Calculated properties

| Crystal | System | Theory | Remark | Result |
|---|---|---|---|---|
| ferroelectric orthorhombic HfO$_{2}$ | Y dopant on a Hf site, charge +1, spin 1, about C1 symmetry, nucleus: Y with 7 O at 2.14 to 2.41 Å, part of the defect, 4.63 Å from the atom with the most spin | PBEsol on HSE06 geometries | a lower, rearranged state exists; the defect's images may have set the spin's place; the electron may be partly the host's own | net spin within the atom's Voronoi cell 0.003 electrons |
| Q³ α-cristobalite SiO$_{2}$(101) surface (4.9 SiOH nm⁻²) | band of the O-H stretch of OH bonded to Si (one mode per cell) at the reacting site before the step In-O-H* + HfCl4 → In-O-HfCl3* + HCl (earlier: InMe3 binds at O-H and loses Me as CH4, then H2O replaces the grafted group's Me with OH, releasing CH4 (twice)), cell area 1.6 nm² | rev-vdW-DF2 | such values missed their lab check in r2SCAN+rVV10 | wave number (harmonic) 3666 cm-1 |